DFT results

Within DFT-r2SCAN, Cs2Cu6P5 (space group I4/mmm) is found to have a bulk modulus of 48 GPa. Within DFT-r2SCAN, ScPt$_6$Bi$_2$ (space group I4mm, No. 107) is found to have a bulk modulus of 127 GPa. RbTa3Mo6Si18N36 (space group P-6) was studied in DFT-r2SCAN, where its bulk modulus equals 76 GPa. Within DFT-r2SCAN, Nb$_3$Mo$_3$Tc (space group Pnma, No. 62) is found to have a bulk modulus of 240 GPa. Within DFT-r2SCAN, Mo$_6$Ni$_3$GaN$_2$ (space group P2$_1$, No. 4) is found to have a bulk modulus of 282 GPa. Within r2SCAN+rVV10, TaOI3 (space group C2/m) is found to have a bulk modulus of 26 GPa. Within DFT-r2SCAN, Ti$_{10}$V$_2$Mo$_4$N$_{15}$ (space group I4/mmm, No. 139) is found to have a bulk modulus of 302 GPa. ordered Mg$_{0.25}$Cd$_{0.75}$Te (space group Pmn2$_1$, No. 31) was studied in DFT-r2SCAN, where its bulk modulus equals 39 GPa. ZnAlCrSe4 (space group Imma) was studied in DFT-r2SCAN, where its bulk modulus equals 77 GPa. BaMg$_2$N$_2$ (space group P$\bar{3}$m1, No. 164) was studied in r2SCAN+rVV10, where its bulk modulus equals 94 GPa. Within r2SCAN+U, SrCo$_7$F$_{16}$ (space group Fm$\bar{3}$m, No. 225) is found to have a bulk modulus of 127 GPa. KBa$_6$CaBi$_3$Te$_3$ (space group R3, No. 146) was studied in r2SCAN+rVV10, where its bulk modulus equals 21 GPa. Within DFT-r2SCAN, Ti$_2$TaNbC$_4$ (space group R$\bar{3}$m, No. 166) is found to have a bulk modulus of 292 GPa. MgZnWO$_5$ (space group C2/m, No. 12) was studied in DFT-r2SCAN, where its bulk modulus equals 56 GPa. Within DFT-r2SCAN, LiZr$_4$O$_4$N$_2$ (space group P2/m, No. 10) is found to have a bulk modulus of 105 GPa. BaLa9Ge2S8 (space group Pmma) was studied in DFT-r2SCAN, where its bulk modulus equals 71 GPa. Within DFT-r2SCAN, Cu2ZnGeSe2S2 (space group Pmn21) is found to have a bulk modulus of 74 GPa. MoTeO$_6$ (space group P2$_1$/c, No. 14) was studied in DFT-r2SCAN, where its bulk modulus equals 80 GPa. Within DFT-r2SCAN, NaMn$_4$CoBi$_4$ (space group C2/m, No. 12) is found to have a bulk modulus of 41 GPa. CrPO4 (space group Pnma) was studied in DFT-r2SCAN, where its bulk modulus equals 131 GPa. Within DFT-r2SCAN, lead(II) oxide (PbO) (space group P2$_1$3, No. 198) is found to have a bulk modulus of 32 GPa. Experimentally, PbO (phase not stated) has a bulk modulus of 23.1 GPa. Within DFT-r2SCAN, CaGe(BO3)2 (space group R-3c) is found to have a bulk modulus of 143 GPa. Within DFT-r2SCAN, Zr$_9$Ga$_2$C$_6$ (space group P$\bar{3}$1m, No. 162) is found to have a bulk modulus of 130 GPa. Cu$_3$Sc$_2$AlO$_6$ (space group P$\bar{3}$m1, No. 164) was studied in DFT-r2SCAN, where its bulk modulus equals 158 GPa.